r2SCAN predicts that the 11 non-hydroxyl O atoms (those within 4 Å of the defect) at interstitial H (charge +1; as a hydroxyl; nearest metals In at 2.4 Å, Zn at 2.5 Å, In at 2.6 Å, In at 2.7 Å and In at 3.0 Å) in amorphous phase of In-Ga-Zn-O with 5:1:6 cation stoichiometry (remark: not checked against measurements; a learned potential made the glass; without the cell's charged background, about 0.2 eV higher per unit of positive charge) has a mean O 1s binding energy shift in the initial-state approximation, relative to the same atoms without the defect of 0.15 eV.
PBEsol ΔSCF on r2SCAN+rVV10 geometries predicts that a C atom (bonded to 3 H and N; C-N 1.43 Å) of intact adsorbed Ta(NMe2)5 on bare monoclinic-phase HfO2 (-111) substrate (adsorbed at a surface density of 0.76 × 10¹⁴ per cm²) (remark: its lab check passed, but had no case like this; partly dissociated, with a bond stretched by over 18%) has an E_B(C 1s) (adsorbate-free surface E_vac = 0, calibrated to one experimental line) of 290.80 eV.
PBEsol predicts that Be migration by the interstitial mechanism in HfSiO4 [I41/amd] (path: the lowest for long-range travel along one line, charge +2) (remark: not checked against measurements) has an E_mig of 0.33 eV, a volume of migration, defined as +∂E_m/∂p of 0.5 Å^3, a biaxial strain sensitivity of the activation energy for migration, (001) plane, tension positive of -25 meV/%, a lowest (signed) strain coefficient of the migration energy among orientations, under uniaxial tension along [100] of -19 meV/% and a max. dE_m/dε over orientations (uniaxial stress ∥ [100], tensile ε > 0) of -5 meV/%.
HSE06+rVV10 on r2SCAN+rVV10 geometries predicts that one Ca atom on free-standing monolayer 1H-WSe2 with a vacancy of one W and all its six Se neighbours (where it lands, in a periodic sheet of 74 atoms) has an energy of the highest occupied state referenced to the atom-side vacuum level of -5.31 eV and a lowest unoccupied eigenvalue aligned to the electrostatic vacuum potential on the atom's side of -4.73 eV.
HSE06 predicts that a Te–As defect pair (Te(As)–As(Ga)) in GaAs (charge 0, spin 1/2, about C3v symmetry, nucleus: As with 3 Ga at 2.44 to 2.45 Å and 1 As at 2.51 Å, 2.51 Å from the atom with the most spin, mean of 3 alike) (remark: the isotropic part lacks core polarization; in a test radical the isotropic part was over 25% off the all-electron value) has a ⁷⁵As isotropic hfcc of 131 MHz and a ⁷⁵As anisotropic HFCC (A∥ − A_iso)/2 of 34.3 MHz.
harmonic transition-state theory on r2SCAN+rVV10//rev-vdW-DF2 predicts that the reaction Ru(Me-amd)2(CO)2* → Ru(CH3NC(CH3)NCH2)(Me-amd)(CO)2* + H* on Ru(0001) precovered with 4.4 C2H5 per nm² (1.59 nm² cell, Me-amd: N,N'-dimethylacetamidinate) (remark: the same calculation in rev-vdW-DF2 missed its lab check on clean surfaces' barriers; the layer rearranges into a higher form than its reference, and a lower one may exist; the search may have missed a lower arrangement of the layer; may be too fast, as any rise to the separated fragments isn't counted) has a log10 of the forward rate constant in s⁻¹ at 200 °C of 9.1, a log10 of the forward rate constant in s⁻¹ at 300 °C of 9.8, a log10 of the forward rate constant in s⁻¹ at 400 °C of 10.3 and a log₁₀ of the reaction probability per gas-surface collision at 300 °C, without blocking by the layer of 0.0.
HSE06 gives a Co-for-Al substitution (Co(Al)) in AlN (charge -2, spin 1, about C1 symmetry, nucleus: Co with 4 N at 2.06 to 2.14 Å, part of the defect and with the most spin) (remark: not checked against measurements) a C_Q(⁵⁹Co) of 33.5 MHz and an asymmetry of the EFG tensor of 0.32.
r2SCAN gives a Ga atom (bonded to 4 O; 3.72 Å from the defect) at an O vacancy holding one H (charge -1; as H on metal; the missing O was bonded to 1 In and 2 Ga; nearest metals In at 1.8 Å, Ga at 1.8 Å, Ga at 2.4 Å, Ga at 3.2 Å and Ga at 3.3 Å) in amorphous phase of In-Ga-Zn-O with 1:4:1 cation stoichiometry (remark: such values missed their lab check; a learned potential made the glass; metals trap two of the electrons, and in HSE06 such forms are almost never as stable as charge +1) a C_Q (e²qQ/h) of ⁷¹Ga of 18.0 MHz and an asymmetry η_Q of the quadrupole coupling tensor of 0.78.
HISS gives interstitial O near the interface of HfO2/SiO2 on Si(110) (2.3 Å into the amorphous HfO2 from interface 3, the second interface of SiO2 with HfO2, bonded to 3 Hf + 1 O at charge 0, bonded to 2 Hf at charge -2) (remark: one site in one model; one charge is only metastable; not converged with the cell's size; the same calculation in HSE06 missed its lab check) a Fermi energy relative to the Si VBM at which charge states 0 and -2 are equally stable of -0.42 eV.
RPBE//rev-vdW-DF2 gives SiH3Cl* → SiH3* + Cl* on I-precovered, Si-terminated NbSi2(10-12) (5.2 I/nm²) (periodic surface cell of 1.53 square nanometres) (remark: the saddle has no imaginary mode on a rigid slab; the surface itself rearranges; the layer rearranges into a higher form than its reference, and a lower one may exist) an E_TS − E(gas-phase reactant) of 0.90 eV.
r2SCAN-D4//ωB97X-D3(BJ) gives the gas-phase silylation Ni(CH2CHCH2)Cp + Si2Cl6 → Ni(SiCl3)Cp + SiCl3CH2CHCH2 (remark: not checked against measurements; a far lower saddle may exist) an activation enthalpy ΔH‡ at 298 K for the triplet pathway from isolated reactants of 132.9 kJ/mol.
HSE06 gives a Hf–F defect pair (Hf(Al)–F(O)) in theta-Al2O3 (charge -1, spin 1/2, on the O site with 3 Al at a mean 1.83 Å and the Al site with 6 O at a mean 1.93 Å, about C1 symmetry, nucleus: O with 3 Al at 1.79 to 2.03 Å and 1 Hf at 2.19 Å, 2.19 Å from the atom with the most spin) a PAW-sphere p spin population of the atom of 0.024 electrons.